Computed values

## cubic W (space group #229), Si solute atom at the (110) surface, non-reconstructed (5 4 -1) slab, steps ∥ [1-11], 11.6 Å terraces, 8.2 Å of step per Si atom
DFT-PBEsol results
remark: the same calculation in r2SCAN+rVV10 missed its lab check
energy gain on moving from the preferred terrace site to the preferred step site (positive if more stable at the step): 0.39 eV
ΔE_step per unit step length (Si, terrace → step): -48 meV/Å
log₁₀ of the step/terrace Boltzmann population ratio per site at 25 °C (lowest-energy site of each, dilute limit): 6.6
log₁₀ of the step/terrace Boltzmann population ratio per site at 200 °C (lowest-energy site of each, dilute limit): 4.2
log₁₀ of the step/terrace Boltzmann population ratio per site at 400 °C (lowest-energy site of each, dilute limit): 2.9

## Co (space group Fm-3m), adsorbed atomic Cl on the (111) surface, unreconstructed, with the B step (close-packed, with a triangular microfacet), on the vicinal (332) surface with terraces 11.3 Å wide, one Cl per 7.3 Å of step
r2SCAN+rVV10 on rescaled PBEsol geometries results
remark: this method missed its lab check
energy gain on moving from the preferred terrace site to the preferred step site (positive if more stable at the step): 0.28 eV
ΔE_step per unit step length (Cl, terrace → step): -37 meV/Å
log₁₀ of the step/terrace Boltzmann population ratio per site at 25 °C (lowest-energy site of each, dilute limit): 4.7
log₁₀ of the step/terrace Boltzmann population ratio per site at 200 °C (lowest-energy site of each, dilute limit): 3.0
log₁₀ of the step/terrace Boltzmann population ratio per site at 400 °C (lowest-energy site of each, dilute limit): 2.1

## cubic Rh (space group #225), atomic C_ads on the (111) face, unreconstructed vicinal (332) surface, close-packed B-type steps (triangular microfacet), terrace width 12.3 Å, one C atom per 8.0 Å of step length
r2SCAN+rVV10 on rescaled PBEsol geometries results
remark: this method missed its lab check; run without spin, though the metal is nearly magnetic
energy gain on moving from the preferred terrace site to the preferred step site (positive if more stable at the step): 0.30 eV
ΔE_step per unit step length (C, terrace → step): -37 meV/Å
log₁₀ of the step/terrace Boltzmann population ratio per site at 25 °C (lowest-energy site of each, dilute limit): 5.0
log₁₀ of the step/terrace Boltzmann population ratio per site at 200 °C (lowest-energy site of each, dilute limit): 3.1
log₁₀ of the step/terrace Boltzmann population ratio per site at 400 °C (lowest-energy site of each, dilute limit): 2.2

## Ir (space group Fm-3m), solute Si on the (111) surface, unreconstructed, with the B step (close-packed, with a triangular microfacet), on the vicinal (332) surface with terraces 12.5 Å wide, one Si per 8.1 Å of step
r2SCAN+rVV10 on rescaled PBEsol geometries results
remark: this method missed its lab check
energy gain on moving from the preferred terrace site to the preferred step site (positive if more stable at the step): 0.74 eV
ΔE_step per unit step length (Si, terrace → step): -91 meV/Å
log₁₀ of the step/terrace Boltzmann population ratio per site at 25 °C (lowest-energy site of each, dilute limit): 12.5
log₁₀ of the step/terrace Boltzmann population ratio per site at 200 °C (lowest-energy site of each, dilute limit): 7.9
log₁₀ of the step/terrace Boltzmann population ratio per site at 400 °C (lowest-energy site of each, dilute limit): 5.5